DFT results

Task: estimate the r2SCAN, for the best-conducting or the mean polarisation result for Y3Ni6Zn2 (space group Im-3m) (remark: above a zero of ε1 at 0.32 eV that is too damped to count).
Answer: energy of the first plasmon for the polarisation of highest conductivity or averaged over polarisations 13.37 eV

Q: What does r2SCAN, for the best-conducting or the mean polarisation give for Sc$_{11}$Ge$_{10}$ (space group I4/mmm) (remark: above a zero of ε1 at 0.25 eV that is too damped to count)?
A: The energy of the first plasmon for the polarisation of highest conductivity or averaged over polarisations is 16.23 eV.

Task: estimate the r2SCAN+D4, for the best-conducting or the mean polarisation result for Ag$_{13}$Cd$_{3}$ (space group Amm2).
Answer: energy of the first plasmon for the polarisation of highest conductivity or averaged over polarisations 6.99 eV

Q: What does r2SCAN+rVV10, for the best-conducting or the mean polarisation give for Hf$_{4}$AlSi (space group I422) (remark: above a zero of ε1 at 1.91 eV that is too damped to count)?
A: The energy of the first plasmon for the polarisation of highest conductivity or averaged over polarisations is 18.35 eV.

Q: What does r2SCAN+rVV10, for the best-conducting or the mean polarisation give for YCuIn (space group P$\bar{6}$2m) (remark: above a zero of ε1 at 1.25 eV that is too damped to count)?
A: The energy of the first plasmon for the polarisation of highest conductivity or averaged over polarisations is 13.13 eV.

Task: estimate the r2SCAN, for the best-conducting or the mean polarisation result for Ba3O (space group P63/mcm) (remark: above a zero of ε1 at 1.26 eV that is too damped to count).
Answer: energy of the first plasmon for the polarisation of highest conductivity or averaged over polarisations 3.33 eV

Task: estimate the r2SCAN, for the best-conducting or the mean polarisation result for orthorhombic platinum monosilicide (space group Pnma) (remark: above a zero of ε1 at 1.29 eV that is too damped to count).
Answer: energy of the first plasmon for the polarisation of highest conductivity or averaged over polarisations 20.63 eV

Q: What does r2SCAN, for the best-conducting or the mean polarisation give for Ba$_{4}$Rh$_{3}$C$_{5}$ (space group C2/m) (remark: above a zero of ε1 at 1.59 eV that is too damped to count)?
A: The energy of the first plasmon for the polarisation of highest conductivity or averaged over polarisations is 20.08 eV.

Q: What does r2SCAN+rVV10, for the best-conducting or the mean polarisation give for Sc$_{2}$AsTe (space group R$\bar{3}$m) (remark: above a zero of ε1 at 1.14 eV that is too damped to count)?
A: The energy of the first plasmon for the polarisation of highest conductivity or averaged over polarisations is 17.12 eV.

Task: estimate the r2SCAN, for the best-conducting or the mean polarisation result for Sc$_{3}$Se$_{3}$S (space group I4$_{1}$32).
Answer: energy of the first plasmon for the polarisation of highest conductivity or averaged over polarisations 1.19 eV

Task: estimate the r2SCAN, for the best-conducting or the mean polarisation result for Hf5Rh2In4 (space group Pbam) (remark: above a zero of ε1 at 1.25 eV that is too damped to count).
Answer: energy of the first plasmon for the polarisation of highest conductivity or averaged over polarisations 14.28 eV

Q: What does r2SCAN, for the best-conducting or the mean polarisation give for La$_{2}$NF (space group R$\bar{3}$m)?
A: The energy of the first plasmon for the polarisation of highest conductivity or averaged over polarisations is 2.68 eV.